Simulation summary

## (100) surface of body-centred tetragonal (P42/mnm) ZnO, at a water chemical potential of -1.0 eV relative to the isolated molecule at 0 K, lowest termination found
r2SCAN+rVV10 results
remark: this method missed its lab check
specific surface energy: 0.82 J m-2

## dissociation of Al(iPr-AMD)Cl2* into AlCl2* and iPr-AMD* on the Al/Ni-terminated NiAl(110) surface, iPr-amd: N,N'-diisopropylacetamidinate
harmonic transition-state theory on rev-vdW-DF2 results
remark: this method missed its lab check on barriers
log10 of the fraction of gas-phase collisions with the surface that lead to reaction at 300 °C: -0.9

## elemental silicon, pair made of F in an interstitial position and O in an interstitial position (F_i–O_i), μ_tot(q = 0) = 1 μB, μ_tot(q = -1) = 0 μB, q = 0 in a metastable atomic configuration
HISS results
remark: one charge is never the lowest (negative U); such values missed their lab check
ħΩ (charge 0, 0/-1 configuration coordinate): 27 meV
reorganization energy in charge state -1, from the optimized geometry of charge state 0: 0.61 eV
HR factor, q = -1, starting at the q = 0 geometry: 16
ħΩ (charge -1, 0/-1 configuration coordinate): 39 meV

## homogeneous gas reaction MoO2Cl2 + GeH4 → Mo(GeH3O)(OH)Cl2 (addition route)
ωB97M-V//ωB97X-D3(BJ) results
Eckart tunnelling correction κ at 100 °C for the highest transition state in the singlet channel: 1.7
Eckart tunnelling correction κ at 200 °C for the highest transition state in the singlet channel: 1.4
Eckart tunnelling correction κ at 300 °C for the highest transition state in the singlet channel: 1.3
Eckart tunnelling correction κ at 400 °C for the highest transition state in the singlet channel: 1.2

## SiH2I2(a) → SiH2I(a) + I(a) on Si-terminated CoSi2(111) predosed to a coverage of 5.4 Co atoms/nm², simulation cell of 1.12 nm² in the surface plane
r2SCAN+rVV10//rev-vdW-DF2 results
remark: the same calculation in rev-vdW-DF2 missed its lab check on clean surfaces' barriers; may include the slab's own magnetism; the saddle has no imaginary mode on a rigid slab; the barrier may be too low, as DFT didn't follow the whole path; an earlier saddle may be higher
activation barrier for the back reaction starting from separately adsorbed products: 1.74 eV

## amorphous Ta2O5 surface with OH at an areal density of 4.7 nm⁻², Al atom (in AlCl2; bonded to 2 Cl, and to 3 O of the surface) of the adsorbed product of the step O-H* + AlCl3 → O-AlCl2* + HCl, surface coverage 0.79 nm⁻²
r2SCAN ΔSCF on r2SCAN+rVV10 geometries results
remark: its lab check passed, but had no case like this; one small patch, and a learned potential made the glass; the surface is metastable, as it has a lower form; its calibration, in a metal, may not carry over; the product may have lower forms
Al 2p3/2 binding energy (referenced to the vacuum level of the adsorbate-free surface, calibrated to one measured line): 79.21 eV

## clean m-ZrO2(-111), etch step *OH + *OH → *O + H2O(g) (H2O forming from OH and a neighbouring OH; once the site has reacted with 2 HCl), lateral cell area of 1.33 nm²
ωB97M-V//r2SCAN+rVV10 results
remark: not checked against measurements; the initial surface may have a lower form
activation energy: 1.65 eV
transition-state energy relative to the adsorbed products: 0.74 eV

## aluminium nitride (space group F-43m, cubic), interstitial Na at the intrinsic stacking fault on (111), charge state +1, relative to its most stable bulk site on the lower-energy side of the polar fault
HSE06 on r2SCAN geometries (VASP) results
remark: not checked against measurements; uncertain by about 0.02 eV from the potential step across the fault
site energy at 1.2 Å from the fault center toward the cation face, next to 6 N and 3 Al: -1.027 eV